Computed values

compound  space group  functional  total magnetic moment per atom [μB per atom]
Lu2Si2O7  P21/c  HSE06  0.00
Sr2RuH6  Fm-3m  r2SCAN+rVV10  0.00
Si31C33  P-43m  HSEsol  0.00
LiThSb2  P4/nmm  optB86b-vdW  0.00